Calculated properties

In8PtCe2 (P4/mmm, No. 123) | r2SCAN | n(In 5s) per atom summed over filled states 1.1 | EF-referenced center of mass of the occupied In 5s partial DOS -5.54 eV | n(In 5p) per atom summed over filled states 1.9 | EF-referenced center of mass of the occupied In 5p partial DOS -3.05 eV
Rh7Sn (Fm-3m) | r2SCAN | n(Rh 4d) per atom summed over filled states 8.2 | EF-referenced center of mass of the occupied Rh 4d partial DOS -2.84 eV | n(Sn 5s) per atom summed over filled states 1.2 | EF-referenced center of mass of the occupied Sn 5s partial DOS -8.91 eV | n(Sn 5p) per atom summed over filled states 2.6 | EF-referenced center of mass of the occupied Sn 5p partial DOS -4.61 eV
Y4Pt (I4/m) | r2SCAN | n(Y 4d) per atom summed over filled states 2.0 | EF-referenced center of mass of the occupied Y 4d partial DOS -1.49 eV | n(Pt 5d) per atom summed over filled states 9.0 | EF-referenced center of mass of the occupied Pt 5d partial DOS -3.72 eV
AgAsS2 (C2/c, No. 15) | r2SCAN | n(Ag 4d) per atom summed over filled states 9.8 | normalized first moment of the occupied Ag 4d projected density of states about the VBM -3.10 eV | n(As 4s) per atom summed over filled states 1.8 | normalized first moment of the occupied As 4s projected density of states about the VBM -10.36 eV | n(As 4p) per atom summed over filled states 2.7 | n(S 3p) per atom summed over filled states 4.6
AlLaGe2 (Cmcm, No. 63) | r2SCAN | n(Ge 4s) per atom summed over filled states 1.4 | EF-referenced center of mass of the occupied Ge 4s partial DOS -8.66 eV | n(Ge 4p) per atom summed over filled states 2.8 | EF-referenced center of mass of the occupied Ge 4p partial DOS -3.20 eV
Sc5Si4 (Pnma) | r2SCAN | n(Sc 3d) per atom summed over filled states 1.9 | EF-referenced center of mass of the occupied Sc 3d partial DOS -1.87 eV | n(Si 3p) per atom summed over filled states 3.3 | EF-referenced center of mass of the occupied Si 3p partial DOS -2.75 eV
AlIn2Ag6 (C2/c, No. 15) | r2SCAN | n(Al 3p) per atom summed over filled states 2.5 | EF-referenced center of mass of the occupied Al 3p partial DOS -3.71 eV
Zn6PdCa2 (P-3m1, No. 164) | r2SCAN | n(Pd 4d) per atom summed over filled states 9.6 | EF-referenced center of mass of the occupied Pd 4d partial DOS -3.17 eV | n(Zn 3d) per atom summed over filled states 10 | EF-referenced center of mass of the occupied Zn 3d partial DOS -7.52 eV
ZnAu14Cr (Amm2, No. 38) | r2SCAN | n(Cr 3d) per atom summed over filled states 5.0 | EF-referenced center of mass of the occupied Cr 3d partial DOS -1.66 eV | n(Au 5d) per atom summed over filled states 9.8 | EF-referenced center of mass of the occupied Au 5d partial DOS -4.41 eV | n(Zn 3d) per atom summed over filled states 10 | EF-referenced center of mass of the occupied Zn 3d partial DOS -7.71 eV
AcBiO4 (P21/c) | r2SCAN | n(Ac 5f) per atom summed over filled states 0.4 | normalized first moment of the occupied Ac 5f projected density of states about the VBM -1.55 eV | n(O 2p) per atom summed over filled states 4.9 | normalized first moment of the occupied O 2p projected density of states about the VBM -1.57 eV
InAg2La (Fm-3m, No. 225) | r2SCAN | n(In 5s) per atom summed over filled states 1.3 | EF-referenced center of mass of the occupied In 5s partial DOS -5.46 eV | n(In 5p) per atom summed over filled states 2.4 | EF-referenced center of mass of the occupied In 5p partial DOS -1.87 eV
Zr4VN4 (I4/m) | r2SCAN | n(Zr 4d) per atom summed over filled states 2.6 | EF-referenced center of mass of the occupied Zr 4d partial DOS -3.72 eV | n(V 3d) per atom summed over filled states 3.7 | EF-referenced center of mass of the occupied V 3d partial DOS -1.76 eV | n(N 2p) per atom summed over filled states 4.1 | EF-referenced center of mass of the occupied N 2p partial DOS -5.28 eV